DFT results

Within PBEsol, ZrV₂N (zirconium vanadium nitride) [Cmmm] (pressurized to 5 GPa) is found to have a density of states within about 0.2 eV of the Fermi energy of 1.001 states/eV per atom and an avg. Fermi velocity v_F of 2.188 10⁵ m/s.
Within rev-vdW-DF2, W₃S₂Se₂Te₂ [P3m1] (biaxially strained by -2% in the (0001) plane) is found to have a cell volume per atom of 21.1 Å³/atom.
Within r2SCAN, the Ca-Hg-Ga compound CaHgGa₆ [P4/mmm] (pressurized to 5 GPa) is found to have a cell volume per atom of 19.3 Å³/atom.
Within r2SCAN, K₂BaTa₂O₇ (potassium barium tantalum oxide) [I4/mmm] is found to have a cell volume per atom of 14.7 Å³/atom.
Within r2SCAN, a nanosheet of PuI₃ (plutonium iodide) is found to have an ionization potential of 5.64 eV.
Within MACE-MPA-0 (machine-learned potential), CaMg₂Hf₉O₃ (calcium magnesium hafnium oxide) [P3̄m1] is found to have a compression modulus of 114 GPa.
CdHfSiO5 [C2/c] was studied in MS2 (remark: doubtful: it includes the strain energy of another functional's geometry), where its formation energy from the elements equals -2.76 eV per atom.
the Ba-Ga-Sn compound Ba₅Ga₅Sn [P6̄m2] (under biaxial strain of +3.6% in the (0001) plane, other dimensions fixed) was studied in HSEsol+SOC, where its density of states within about 0.4 eV of the Fermi energy equals 0.340 states/eV per atom.
BaCdPt [P4/nmm] (+2.4% biaxial strain in the (001) plane, other dimensions held) was studied in AM05, where its computed band gap equals 0.00 eV.
Within SevenNet-l3i5 (machine-learned potential), HfSi₃C₂Ge₂ [P4̄m2] is found to have a cell volume per atom of 15.7 Å³/atom.
Within OFR2, Ag₂FeCuP₂O₈ [P4̄] is found to have a computed band gap of 0.00 eV.
Within r2SCAN+D3(BJ), C10H6Te2 [P-1] (at 0.5 GPa) is found to have an electron band mass of 1.52 mₑ.
Within r2SCAN, In₂Al₅P₅Sb₂ [R3m] is found to have an orientationally averaged effective hole mass (harmonic average) of 0.304 mₑ.
SrCaS2O8 [R-3] was studied in PBEsol, where its orientationally averaged effective hole mass (harmonic average) equals 2.732 mₑ.
Within HSE06, the Ni-Li compound Ni₈Li [I4/mmm] is found to have a computed band gap of 0.00 eV.
C2H6Te6 [P21/c] was studied in r2SCAN+D3(BJ), where its average first-shell bond length around the Te site equals 2.021 angstrom.